Computed values

Within hybrid DFT (HSE06), the (110) face of monoclinic Mg2Ga2Al3 [C2/m, no. 12] (11.2-Å-thick slab) (remark: doubtful: it includes the strain energy of another functional's geometry) is found to have a γ_surf of 0.94 J m-2. Within DFT (LDA), the (11-20) surface of In5P4As [R-3m] (3.9 Å film) (remark: doubtful: it includes the strain energy of another functional's geometry) is found to have a γ_surf of 0.66 J m-2. The (100) face of tetragonal TlIO4 (thallium metaperiodate) [I4_1/a, no. 88] (8.8-Å-thick slab) was studied in DFT (r2SCAN), where its γ_surf equals 0.23 J m-2. Within DFT (r2SCAN), the (100) face of orthorhombic La2Ni2Ga [Cmmm, no. 65] (5.9-Å-thick slab) is found to have a γ_surf of 1.22 J m-2. Within DFT (PBEsol), the (110) surface of K2NiF6 [Fm-3m] (5.7 Å film) is found to have a γ_surf of 0.19 J m-2. Within r²SCAN+D3(BJ), the (010) face of monoclinic YBiO4 [C2/c, no. 15] (16.6-Å-thick slab) is found to have a γ_surf of 1.62 J m-2. Within hybrid DFT (HSE06), the (110) face of cubic Mg2ScPd [F-43m, no. 216] (9.4-Å-thick slab) (remark: doubtful: it includes the strain energy of another functional's geometry) is found to have a γ_surf of 0.87 J m-2. Within DFT (PBEsol), the (100) surface of In3Se2 [Fdd2] (12.1 Å film) is found to have a γ_surf of 0.31 J m-2. Within BEEF-vdW, the (10-10) face of trigonal Zr2CuZn6 [P-3m1, no. 164] (9.3-Å-thick slab) (remark: doubtful: it includes the strain energy of another functional's geometry) is found to have a γ_surf of 1.36 J m-2. Within vdW-DF-C09, the (010) face of orthorhombic Mg5VRh6 [Cmmm, no. 65] (6.5-Å-thick slab) (remark: doubtful: it includes the strain energy of another functional's geometry) is found to have a γ_surf of 1.83 J m-2. Within hybrid DFT (HSE06), the (101) surface of Nb4CoAs [P4/mcc] (5.9 Å film) (remark: doubtful: it includes the strain energy of another functional's geometry) is found to have a γ_surf of 2.28 J m-2. Within DFT (PBEsol), the (001) surface of KInSe [Cmcm] (13.0 Å film) is found to have a γ_surf of 0.41 J m-2. Within HISS, the (10-11) surface of D019 Ti3Sn [P63/mmc] (3.4 Å film) (remark: doubtful: it includes the strain energy of another functional's geometry) is found to have a γ_surf of 2.02 J m-2. The (010) surface of BeCdHgTe3 [Cm] (6.5 Å film) was studied in DFT (PBEsol), where its γ_surf equals 0.27 J m-2. The (001) surface of HfPt2 [I4/mmm] (13.0 Å film) was studied in hybrid DFT (HSE06) (remark: doubtful: it includes the strain energy of another functional's geometry), where its γ_surf equals 1.73 J m-2. Within hybrid DFT (HSE06), the (100) surface of MgNiSi [P4/nmm] (9.6 Å film) (remark: doubtful: it includes the strain energy of another functional's geometry) is found to have a γ_surf of 1.31 J m-2.